DFT results

* bixbyite In2O3 (Ia-3), Au_In, S6-symmetric In site, neutral, 1e20 defects/cm³, 300 K, relaxation-time approximation: r²SCAN + T-matrix and Boltzmann transport (remark: this method missed its lab check) phonon frequency (below which 50% of the heat is carried) 1.4 THz, phonon mean free path (below which 50% of the heat is carried) 120 nm
* 4H-CSi, Pd_Si, 4H polytype, hexagonal (h) Si site, charge +2, no free-carrier scattering, 1e20 defects/cm³, 300 K, relaxation-time approximation: r²SCAN + T-matrix and Boltzmann transport (remark: this method missed its lab check on dopants that give free carriers; the defect's scattering is probably a little low) phonon frequency (below which 50% of the heat is carried) 2.6 THz, phonon mean free path (below which 50% of the heat is carried) 1100 nm
* rutile O2Sn, Ni_i, charge +2, 2 unpaired electrons, no free-carrier scattering, 1e20 defects/cm³, 300 K, relaxation-time approximation: r²SCAN + T-matrix and Boltzmann transport (remark: this method missed its lab check on dopants that give free carriers; the defect's scattering is probably a little low; leaves out scattering by the defect's spin or reorientation) phonon frequency (below which 50% of the heat is carried) 2.4 THz, phonon mean free path (below which 50% of the heat is carried) 91 nm
* AlN, Co_Al, charge +1, 5 unpaired electrons, no free-carrier scattering, 1e20 defects/cm³, 300 K, relaxation-time approximation: HSE06 (partly with r²SCAN force constants) + T-matrix and Boltzmann transport (remark: the same calculation in r2SCAN missed its lab check on dopants that give free carriers; the defect's scattering is probably a little low; leaves out scattering by the defect's spin or reorientation) phonon frequency (below which 50% of the heat is carried) 3.5 THz, phonon mean free path (below which 50% of the heat is carried) 550 nm